First-principles data

1. In₃BN₂As₂ (space group Pmm2): PBEsol calculated VBM–CBM gap 0.0 eV